First-principles data

PBEsol on HSE06 geometries run on 2H-AlN, sulfur substituting for nitrogen paired with lithium substituting for aluminum, defect charge +2, electron spin 3/2, point symmetry close to C_3v (remark: the ground state is unsure) finished: net unpaired spin on all aluminum atoms combined = 0.10 electrons, net unpaired spin on all lithium atoms combined = 0.08 electrons, net unpaired spin on all nitrogen atoms combined = 2.60 electrons, net unpaired spin on all sulfur atoms combined = 0.22 electrons
PBEsol on HSE06 geometries run on alpha-Al2O3 [R-3c], Ga on Al's site next to Y on Al's site, charge -1, spin 1/2, about C1 symmetry (remark: this charge is never the stable one) finished: net unpaired spin on all aluminum atoms combined = 0.05 electrons, net unpaired spin on all gallium atoms combined = 0.37 electrons, net unpaired spin on all oxygen atoms combined = 0.52 electrons, net unpaired spin on all yttrium atoms combined = 0.06 electrons